{"formula": "IGZO (InGaZnO4)", "sg": "R3m", "case": "Li(Zn), 1 out of 4", "xc": "DFT-PBEsol", "substitution energy [eV]": 0.93}
{"formula": "1H-CaAlSi", "sg": "P-6m2", "case": "(11-20) face, d_slab = 8.4 Å", "xc": "DFT-PBE", "average nearest-neighbor distance [Å]": 2.687, "slab thickness d between the centres of the outermost atoms [Å]": 6.754, "min. internuclear distance [Å]": 2.418}
{"formula": "Ag", "sg": "Fm-3m", "case": "neutral Ag vacancy, 27-atom cell, from the pure elements", "experiment": "Ag (Fm-3m): vacancy formation energy = 25 kcal/mol (average of experimental values)", "xc": "SCC-DFTB (tight binding)", "E_form [eV]": 1.18}
{"formula": "MgMn4O8", "sg": "R-3m", "case": "neutral V(Mn) (site 2 of 2), 26-atom supercell", "xc": "DFT-PBEsol", "density of states N(E) averaged over approximately EF ± 0.4 eV [states/eV per atom]": 0.374, "spin polarization around the Fermi energy [%]": 1.32, "total spin moment ms of the cell [Bohr magnetons]": 17.99, "highest spin magnetic moment among all atomic sites [Bohr magnetons]": 2.211}
{"formula": "thallium bismuth sulfide (TlBiS2)", "sg": "R-3m", "experiment": "band gap = 0.4 eV", "xc": "GLLB-SC", "calculated band gap [eV]": 1.31}
{"formula": "CsHgSbSe3", "sg": "Cmc2_1", "xc": "DFT (LDA)", "atomic volume [Å3/atom]": 29.7}
{"formula": "CdZn2SSe2", "sg": "Cm", "xc": "DFT (LDA)", "harmonic average of the effective mass of holes over crystal directions [m₀]": 0.197, "arithmetic mean of the Voigt and Reuss shear moduli [GPa]": 26.68, "Young's modulus E in the Hill approximation [GPa]": 70.97, "VRH Poisson's ratio": 0.330, "aggregate compressional wave velocity VP [km/s]": 4.437}
{"formula": "Hf2TiC3", "sg": "Cmmm", "case": "(010) face, d_slab = 13.5 Å", "xc": "DFT-PBEsol", "work function Φ [eV]": 4.29}